Simulation summary

According to HSEsol, the (010) surface of Tl3SeF (P21/m) (8.5 Å film) has a calculated E$_{gap}$ of 2.2 eV.
At the PET-OMat-S (machine-learned potential) level, IrPt$_{4}$Ni$_{5}$ (P4/mmm) (remark: without LO-TO splitting) shows a highest optical phonon frequency at Γ of 247 cm-1.
According to DFT (PBEsol), Cu$_{2}$FeSiSe$_{4}$ (Fmm2) has a largest local spin magnetic moment μ$_{spin}$ of 3.030 μB.
At the PBEsol+DMFT level, Zr6PdIn (Pm-3) shows a largest long-lived d-shell local moment in the paramagnetic state of 0.023 μB and a largest unscreened (instantaneous) d-shell local moment of 0.830 μB.
At the DFT (PBEsol) level, a neutral vacancy on the Co sublattice (site 1 of 2) in IrCo$_{6}$Pt (P-6m2) (24-atom supercell, referenced to the pure elements) shows an E$_{form}$ of 2.0 eV.
At the r2SCAN meta-GGA level, TaCo$_{2}$NiSi$_{5}$ (P3m1) shows a DOS near E$_{F}$ (about ±0.2 eV) of 0.194 states/eV per atom.
At the DFT (PBEsol) level, Y$_{3}$ScAl$_{2}$In$_{2}$N$_{8}$ (P2/m) (remark: doubtful: the cell and its end members may not have kept one structure) shows a mixing energy relative to Y$_{3}$Sc$_{3}$In$_{2}$N$_{8}$ and Y$_{3}$Al$_{3}$In$_{2}$N$_{8}$ in the P2/m structure of 13.02 meV/atom.
According to HSE12, a (0 0 1) slab of Au$_{8}$Sn (I4/mmm) (6.1-Å-thick slab) has an electron work function of 4.7 eV.
At the PET-OMat-S (machine-learned potential) level, a neutral Cu vacancy in CuGe (P63/mmc) (32-atom cell, Ge-rich) shows an E$_{form}$ of 0.7 eV.
At the HSE06 hybrid DFT level, a (1 1 0) slab of TiVO$_{4}$ (Pmma) (6.6-Å-thick slab) (remark: doubtful) shows an EA of 5.2 eV.
At the mBEEF level, a (10-11) slab of NiCu$_{2}$ (P-3m1) (10.2-Å-thick slab) (remark: doubtful: it includes the strain energy of another functional's geometry) shows a γ$_{surf}$ of 1.6 J m⁻².
According to DFT (PBEsol), CsSmS$_{2}$ (P6$_{3}$/mmc) has a DOS near E$_{F}$ (about ±0.4 eV) of 1.830 states/eV per atom, a spin polarisation in the vicinity of the Fermi level of 99.81 % and a largest local spin magnetic moment μ$_{spin}$ of 5.237 μB.
At the BEEF-vdW level, a neutral vacancy on the Ti sublattice (site 1 of 3) in Ti$_{5}$MoCo$_{4}$ (P4/mmm) (40-site supercell) shows a DOS near E$_{F}$ (about ±0.4 eV) of 1.035 states/eV per atom.
At the PET-OMat-S+D3(BJ) (machine-learned potential) level, an Ag-for-Hg substitution (site 1 of 2) in BeHg$_{3}$S$_{4}$ (I-42m) (sublattice concentration 1/24) shows a ΔE$_{sub}$ of 0.4 eV.
At the PET-OMAD-S (machine-learned potential) level, a (1 0 0) slab of BaIr$_{2}$BAs (I4mm) (9.9-Å-thick slab) shows a γ$_{surf}$ of 1.3 J m⁻².
According to HSE06 hybrid DFT, a (1 0 0) slab of FeAsO$_{4}$ (Pmn2$_{1}$) (8.7-Å-thick slab) (remark: not the ground state) has an EA of 5.9 eV.
According to r2SCAN meta-GGA, the neutral S self-interstitial in Li$_{2}$CoGeS$_{4}$ (Pc) (32-site supercell) has a maximum change in position of a host atom of 0.928 Å.
At the DFT-LDA level, AlGeTe$_{3}$ (Cmc2$_{1}$) shows a DOS near E$_{F}$ (about ±0.2 eV) of 0.484 states/eV per atom.
According to DFT (PBEsol), AgAuTe (C2/m) (remark: without LO-TO splitting) has a highest optical phonon frequency at Γ of 186 cm-1.
According to SevenNet-l3i5 (machine-learned potential), neutral antisite Ca on the Al sublattice (site 1 of 5) in Ca$_{2}$AgAl$_{7}$ (P4mm) (40-atom supercell, referenced to the pure elements) has an E$_{form}$ of 1.5 eV.
At the optPBE-vdW level, Y substituting for La in LaNiCu2 (P63/mmc) (12.5% Y) shows a DOS near E$_{F}$ (about ±0.4 eV) of 0.733 states/eV per atom.
According to r²SCAN+rVV10, a Sn-for-Si substitution (next to 5 Si, 1 Ta and 4 W) in TaW$_{2}$Mo$_{2}$Si$_{10}$ (I4/mmm) (10% Sn-doped) has a DOS near E$_{F}$ (about ±0.4 eV) of 0.188 states/eV per atom.
According to r2SCAN meta-GGA, Ga$_{4}$Al$_{2}$PSb$_{3}$As$_{2}$ (P1) has a formation energy per atom of -0.3 eV/atom.
According to MS1, a (0 0 1) slab of Ba$_{5}$As$_{2}$ (C2/c) (12.9-Å-thick slab) has an electron work function of 2.3 eV.